DFT results

HISS+SOC run on monoclinic ordered Sr0.5Ca0.5As2 [C2/m] finished: calculated energy band gap = 0.00 eV
TM run on ReNi7 [Fm-3m] finished: N(E) within ~0.2 eV of E_F = 1.407 states/eV per atom, electron spin polarization in an energy window around E_F = -27.03 %, largest local magnetic moment (spin contribution) = 0.801 μ_B
HSE06 hybrid DFT run on A15 V3Au, +1% axial strain in the [001] direction finished: N(E) within ~0.2 eV of E_F = 0.593 states/eV per atom
HSE06 hybrid DFT run on monoclinic ordered Cs0.5Rb0.5Ag3Te2 [C2/m], -1.6% axial strain in the [001] direction finished: volume per atom = 39.7 A^3/atom
SOGGA run on hexagonal CsGdTe2 [P63/mmc] finished: E_form = -1.36 eV per atom
r2SCAN meta-GGA run on triclinic IrPd2Ge4 [P-1], +2% [001] uniaxial strain, lateral dimensions fixed finished: avg. NN distance r_NN = 2.523 Å, minimum distance from Ge to its nearest neighbors = 2.502 Å, longest Ge–X distance (X = first-shell neighbor) = 2.672 Å
r2SCAN meta-GGA run on monoclinic KLiZnO2 [C2/m] finished: volume per atom = 12.8 A^3/atom
r2SCAN meta-GGA run on Zr3Ni4Ge2Si2 [Immm] finished: longest Si–X distance (X = first-shell neighbor) = 2.365 Å